α-cristobalite SiO2(101) with 4.9 single silanols per nm², surface O atom (bonded to Si, and to Hf of the adsorbate; 0.2 Å below the adsorbate-free surface's top heavy atom) beside the adsorbed product of the step O-Hf(C5H5)(NMe2)2* + H → O-Hf(C5H5)(NMe2)(NMeCH2)* + H2 (earlier: HfCp(NMe2)3 binds at O-H and loses NMe2 as HNMe2), coverage 0.61 per nm² by r2SCAN ΔSCF on r2SCAN+rVV10 geometries (remark: its lab check passed, but had no case like this; the product may have lower forms) → core-level O 1s binding energy (from the vacuum level of the adsorbate-free surface, calibrated to one measured line) 536.54 eV, core-level O 1s binding-energy shift (relative to the substrate's own line) -1.43 eV, initial-state part of the O 1s shift (relative to the substrate's own line) -0.66 eV, final-state (screening) part of the O 1s shift (relative to the substrate's own line) -0.77 eV